First-principles data

When unstrained SiC (15R, R3m) is measured, the highest zone-centre phonon is 965 cm⁻¹ (Raman). When 15R-SiC (-0.8% equibiaxial strain in (11-20)) is calculated with MACE-MPA-0 (machine-learned potential) (remark: without LO-TO splitting), the top optical phonon is 879 cm⁻¹.